Simulation summary

With CCSD(T)-corrected RPA+rSE//r²SCAN+rVV10, we obtain for AlMe2Cl adsorbed on amorphous SiO2 with 2.1 OSiMe3 and 2.1 OH per nm² (coverage 0.69 × 10¹⁴ cm⁻², molecular state) (remark: not checked against measurements; distant slab atoms move, so it may depend on the cell's size; one small patch, and a learned potential made the glass; counts from the monomer, though the vapour can be largely dimers; the surface is metastable, as it has a lower form) an adsorption energy, negative when adsorption is favourable of -1.32 eV.

Calculations on NO adsorbed on Si(100)-(2×1), with one H on each dimer atom (coverage 0.85 per nm², intact) with RPBE-D3//r²SCAN+rVV10 (remark: not checked against measurements; at best metastable, as a reacted form is lower in r2SCAN+rVV10) yield an adsorption energy, negative when adsorption is favourable of -0.14 eV.

With RPBE-D3//r²SCAN+rVV10, we obtain for EtSH adsorbed on chlorinated monoclinic HfO2(-111), with 2.3 terminal Cl and 6.9 bridging Cl per nm² (coverage 0.76 per nm², intact) (remark: not checked against measurements) an adsorption energy, negative when adsorption is favourable of -0.40 eV.

With rev-vdW-DF2//r²SCAN+rVV10, we obtain for CF on bare alpha-Al2O3(0001) (coverage 0.73 × 10¹⁴ cm⁻², molecular state) (remark: not checked against measurements; at best metastable, as a reacted form is lower in r2SCAN+rVV10) an adsorption energy, negative when adsorption is favourable of -1.64 eV.

Calculations on trimethylgallium, Ga(CH3)3, on bare Mo(110) (coverage 0.89 × 10¹⁴ cm⁻², molecular state) with rev-vdW-DF2 (remark: the same calculation in r2SCAN+rVV10 missed its lab check; at best metastable, as a reacted form is lower in r2SCAN+rVV10) yield an adsorption energy, negative when adsorption is favourable of -1.66 eV.